Crystal, Case, Theory, Remark, Result
amorphous InGaZnO4 (cooled at 270 K/ps), "O atom (bonded to 1 Ga and 2 Zn; to 1 Ga and 3 Zn without the defect; 3.12 Å from the defect) at an O vacancy with one H 3.6 Å away (charge -1; as H on metal; the missing O was bonded to 2 In and 1 Ga; the metals nearest to the vacant site are Zn at 1.5 Å, In at 1.9 Å, Zn at 2.1 Å, Zn at 2.6 Å and Ga at 3.0 Å)", LAK on r2SCAN geometries, "such values missed their lab check; a learned potential made the glass; metals trap two of the electrons, and in HSE06 such forms are almost never as stable as charge +1; includes a lasting rearrangement of the glass; the sign means little, as η is near 1", ¹⁷O QCC (C_Q) -3.54 MHz
Si2H6* + Cl* → SiH3SiH2* + HCl* at the Si-terminated (10-12) facet of TaSi2 with 9.2 Cl per nm² already preadsorbed, 1.53 nm² cell, harmonic transition-state theory on optB88-vdW//rev-vdW-DF2, "the same calculation in rev-vdW-DF2 missed its lab check on clean surfaces' barriers; the surface itself rearranges; the layer rearranges into a lower form than its reference; it may split as it lands; the layer rearranges into a higher form than its reference, and a lower one may exist; an adsorbed state may be short-lived; the layer has a lower arrangement that the search missed; the barrier may be too high, as the path starts above the reactants' lowest state; may include a further rebuilding of the surface; the layer is metastable", "log10 of the forward rate coefficient in s⁻¹ per surface site at 200 °C, for unit coverages of the reactants -19.4; log10 of the forward rate coefficient in s⁻¹ per surface site at 300 °C, for unit coverages of the reactants -14.0; log10 of the forward rate coefficient in s⁻¹ per surface site at 400 °C, for unit coverages of the reactants -10.2"
"Si(110), with one H on each top Si atom", "etch step (*Si)(*SiH)2Si• + ClF3(g) → (*Si)(*SiH)2SiF + ClF2(g) (the dangling bond taking F from ClF3), 1.25 nm² cell", RPBE//r2SCAN+rVV10, not checked against measurements; other bonds change too, reaction energy from separated reactants to adsorbed products -5.48 eV
"Hf0.5Zr0.5O2 + 3.12 at.% Ba (cation basis), orthorhombic Pbca, antipolar, with 1.56% of O sites empty to balance the dopant charge", "clamped to the polar phase's (001) plane at -3% biaxial strain, in its own lowest orientation, one quasi-random Zr16Hf15BaO63 cell", r2SCAN+rVV10, -, "V/N_cation 33.20 Å³; average in-plane stress (positive = tensile, negative = compressive) -3.7 GPa"
baddeleyite (zirconium(IV) oxide), "defect pair of substitutional C on the O site and substitutional C on the O site, charge +1, spin 1/2, on the O site with 3 Zr at a mean 2.09 Å and the O site with 3 Zr at a mean 2.09 Å, about C1 symmetry, nucleus: Zr with 6 O at 2.06 to 2.22 Å and 1 C at 2.38 Å, 2.38 Å from the atom with the most spin", PBEsol on HSE06 geometries, not checked against measurements, e²qQ/h (⁹¹Zr) -46.6 MHz
O vacancy near the interface of SiO2 deposited on the polar faces of GaN, "3.0 Å into the amorphous SiO2 from interface 1, the Ga face, (0001), of GaN against SiO2, total charge 0, reaction: Si-Si + H2O → Si-OH + H-Si", RPBE + transition-state theory with a kT/h prefactor, one path at one site in one model; may include a change elsewhere in the stack; not checked against measurements, "order of magnitude, log10(k/s⁻¹), of the forward rate with zero-point vibrational energy correction at 125 °C 2.5; order of magnitude, log10(k/s⁻¹), of the forward rate with zero-point vibrational energy correction at 400 °C 7.0; log10 of the backward rate constant in s⁻¹, including ZPE correction, at 125 °C -9.1; log10 of the backward rate constant in s⁻¹, including ZPE correction, at 400 °C 0.1"
α-cristobalite SiO2(101) with 4.9 single silanols per nm², "C atom (in C9H17N2O3Zr; bonded to 3 H and N; one of 4 alike) of the adsorbed product of the step O-Zr(C5H5)(NMe2)2* + O3 → O-Zr(NMe2)2(C5H5O3)* (earlier: ZrCp(NMe2)3 binds at O-H and loses NMe2 as HNMe2), coverage 0.61 per nm²", HSE06 ΔSCF on r2SCAN+rVV10 geometries, not checked against measurements; the product may have lower forms, C 1s core-level shift (CLS) referenced to C with 3 H and one N as bonded neighbors in an isolated ZrCp(NMe2)3 molecule 0.04 eV
RhF6 on Al/Rh-terminated RhAl(110) with 3.0 preadsorbed CH3CH(CH2)CH3 per nm², 1.01 nm² cell, rev-vdW-DF2, this method missed its lab check on clean surfaces; it may split as it lands, binding energy to the surface (negative if bound) -7.24 eV